When a single W adatom on two layers of pseudomorphic Nb on W(110) is calculated with RPBE (remark: the same calculation in r2SCAN+rVV10 missed its lab check on metal adatoms; the added element's arrangement is assumed), the adsorption energy from the free atom (negative if bound) is -5.039 eV.

When the gas-phase dissociation ZnMe(SiCl3) → Zn(SiCl3) + CH3 is calculated with PBE0-D3(BJ)//ωB97X-D3(BJ) (remark: not checked against measurements), the bond dissociation energy at 0 K is 2.91 eV.

When a Ga atom (neighbours O at 1.87, 1.95, 1.95 and 1.98 Å; H at 1.72 Å; nearest metal Zn at 2.90 Å; 1.72 Å from the defect) at interstitial H (charge -1; as H on metal; nearest metals Ga at 1.7 Å, In at 1.9 Å, Zn at 2.7 Å, In at 3.1 Å and Zn at 3.2 Å) in amorphous In-Ga-Zn oxide (In:Ga:Zn = 1:1:2) is calculated with LAK on r²SCAN geometries (remark: such values missed their lab check; a learned potential made the glass; usually not the lowest form at this charge), the quadrupole coupling C_Q of ⁷¹Ga is 16.4 MHz and the field-gradient asymmetry η is 0.46.

When intermetallic Sc5Sn3 (P63/mcm) (r2SCAN structure) is calculated with r²SCAN + Boltzmann transport with a constant relaxation time (remark: this method missed its lab check on Hall coefficients for a constant mean free path; a component's sign depends on the scattering that is assumed), the ordinary weak-field Hall coefficient at 295 K (negative if electron-like) (field along a) is -7.83 ×10⁻¹⁰ m³/C, the ordinary weak-field Hall coefficient at 295 K (negative if electron-like) (field along c) is 3.53 ×10⁻¹⁰ m³/C and the ordinary weak-field Hall coefficient at 295 K (negative if electron-like) (averaged over directions) is -4.04 ×10⁻¹⁰ m³/C.